Simulation summary

| formula | symmetry | system | method | result |
|---|---|---|---|---|
| rhombohedral RhAl3S6 | R-3 | - | hybrid DFT (HSE06) | computed smallest direct gap 2.187 eV |
| trigonal Sr3OSe2 | P-3m1 | in the Sr3OS2 lattice | DD-r²SCANH | computed smallest direct gap 4.032 eV |
| tetragonal Y2O2ClBr | P4mm | - | DFT (LDA) | computed smallest direct gap 4.458 eV |
| GeTiO4 | P2/c | on the lattice of GeSiO4 | DFT (r2SCAN) | computed smallest direct gap 3.529 eV |
| monoclinic Cu2HgSiSTe2Se | Cm | +3.6% [001]/[010] shear strain | hybrid DFT (HSE06) | computed smallest direct gap 1.125 eV; energy relative to the unstrained cell 2.745 meV/atom; shear stress 0.985 GPa |
| trigonal GaAlSeS | P3m1 | (0001) in-plane biaxial strain of -3%, no out-of-plane cell relaxation | DFT (LDA) | computed smallest direct gap 2.179 eV |
| Ra3SrSe4 | Cmmm | on the lattice of Ra3SrS4 | DD-RSH-CAM | computed smallest direct gap 3.379 eV |
| trigonal SrGeSO6 | P312 | - | evGW0@r²SCAN | computed smallest direct gap 6.922 eV |